In2CrF8 (C2/m) by r2SCAN+U -> electron mass (along b) 0.48 m_e, electron mass (at 4° from a) 0.52 m_e, electron mass (at 4° from the normal to the ab plane) 0.58 m_e
LiCdPdF6 (P42nm) by r2SCAN -> electron mass (in the ab plane) 1.9 m_e, electron mass (along c) 19 m_e
C18H12CuIN6S2 (P-1) by r2SCAN+rVV10 -> electron mass (at 6° from [110]) 6.3 m_e
CaPuI6 (R-3) by r2SCAN+rVV10 -> electron mass (in the ab plane) 9.8 m_e, electron mass (along c) 3.2 m_e
KAgZrSeS2 (P21/m) by r2SCAN -> electron mass (along b) 0.47 m_e, electron mass (at 5° from the normal to the bc plane) 1.4 m_e, electron mass (at 5° from c) 4.5 m_e
sulfuryl fluoride (P41212) by r2SCAN+rVV10 -> electron mass (in the ab plane) 0.71 m_e, electron mass (along c) 0.73 m_e
Na2SnIr2S6 (C2/m) by r2SCAN -> electron mass (along b) 1.8 m_e, electron mass (at 4° from a) 2.4 m_e, electron mass (at 4° from the normal to the ab plane) 4.0 m_e
Mn2P4O13 (P21/c) by r2SCAN+U -> electron mass (along b) 15 m_e, electron mass (along c) 48 m_e
TlSrSeI (R3m) by r2SCAN+rVV10 -> electron mass (in the ab plane) 1.4 m_e, electron mass (along c) 3.1 m_e
Na2Tl2OsO6 (C2/m) by r2SCAN -> electron mass (at 8° from c) 0.12 m_e, electron mass (at 8° from the normal to the bc plane) 1.9 m_e, electron mass (along b) 2.6 m_e
ZnWF6 (R-3) by r2SCAN+U -> electron mass (in the ab plane) 37 m_e, electron mass (along c) 14 m_e
Sb5O6(PO4) (P212121) by r2SCAN -> electron mass (along b) 1.3 m_e, electron mass (along a) 3.0 m_e, electron mass (along c) 22 m_e
tin disulfide (R-3m) by r2SCAN+rVV10 -> electron mass (in the ab plane) 0.37 m_e, electron mass (along c) 2.1 m_e
Cs5CdNi4F15 (P63/mmc) by r2SCAN+U -> electron mass (in the ab plane) 14 m_e
melilite-type dicalcium magnesium disilicate by r2SCAN -> electron mass (in the ab plane) 0.49 m_e, electron mass (along c) 0.56 m_e
Tl3Y(PO4)2 (P-3m1) by r2SCAN -> electron mass (in the ab plane) 0.66 m_e, electron mass (along c) 0.69 m_e
Li3Sc3TiS8 (R-3m) by r2SCAN -> electron mass (in the ab plane) 1.0 m_e, electron mass (along c) 2.6 m_e
Zn4Mn5Te3O18 (C2/c) by r2SCAN+U -> electron mass (along b) 0.32 m_e, electron mass (at 16° from c) 0.34 m_e, electron mass (at 16° from the normal to the bc plane) 0.35 m_e
C8H14N4O4S2Zn (C2/c) by r2SCAN+rVV10 -> electron mass (at 10° from the normal to the bc plane) 14 m_e, electron mass (along b) 24 m_e
C11H8O3 (C2/c) by r2SCAN+rVV10 -> electron mass (at 19° from [10−1]) 1.2 m_e, electron mass (along b) 1.9 m_e, electron mass (at 17° from [101]) 11 m_e
C10H11FeN4O3S (P-1) by r2SCAN+rVV10 -> electron mass (at 11° from c) 26 m_e
CaFeInO4 (Cmcm) by r2SCAN+U -> electron mass (along a) 0.49 m_e, electron mass (along b) 0.50 m_e, electron mass (along c) 0.50 m_e
pseudowollastonite (calcium metasilicate) (C2/c) by r2SCAN -> electron mass (at 5° from c) 0.50 m_e, electron mass (across that direction) 0.49 m_e
Na3LiNp2O6 (P-1) by r2SCAN -> electron mass (at 19° from the normal to the ab plane) 8.2 m_e